Computed values

At the HISS level, an O vacancy with added N near the interface of Al2O3 on In0.5Ga0.5As(110) (0.3 Å into the amorphous Al2O3 from interface 1, the upper (110) face of In0.5Ga0.5As against Al2O3) (remark: one site in one model; shallow levels aren't counted; includes a wider rearrangement of the stack) shows a stable charge across the gap of In0.5Ga0.5As of 0.00 e. At the DFT (r2SCAN) level, V_As near the interface of coherently strained In0.5Ga0.5As on InP(001) (In0.5Ga0.5As side of interface 1, d = 3.7 Å, NN = 2 Ga + 2 In) (remark: one site in one model; shallow levels aren't counted) shows a stable charge across the gap of In0.5Ga0.5As of 1 e.